Mg2TaN3 (magnesium tantalum nitride) (space group Cmc2_1, orthorhombic) was studied in hybrid DFT (HSE06), where its calculated minimum direct band gap equals 4.33 eV.
The (100) surface of Sc3Ag4Al4 (space group Immm) was studied in DFT-LDA, where its specific surface energy equals 1.5 J/m2.
Within DFT (r2SCAN), AcIr6Si4 (actinium iridium silicide) (space group P-6m2, hexagonal) is found to have a B_0 of 243 GPa.
Within DFT (r2SCAN), the (10-10) surface plane of La-Ni-In compound LaNi3In2 (space group P-62m, hexagonal) is found to have a r2SCAN molecular adsorption energy of H2S of -0.67 eV.
The (211) surface plane of Ga16Al15BAs32 (space group I-42m, tetragonal) was studied in DFT (r2SCAN), where its specific surface energy equals 0.9 J/m2.
Within r2SCAN+rVV10, the (10-1) surface plane of KSbP2S6 (space group P2_1, monoclinic) is found to have a specific surface energy of 0.2 J/m2.
the Pt-Al compound Pt3Al (space group Pm-3m, cubic) was studied in DFT (r2SCAN), where its net magnetic moment μ equals 0.0 Bohr magnetons per atom.
The (0001) surface plane of Pt-Ag compound Pt2Ag (space group P-3m1, trigonal) was studied in the study of adsorption in HSE06+D4 (starting from r2SCAN's structures), where its adsorption energy of sulfur from HSE06 with the D4 dispersion correction equals -1.627 eV.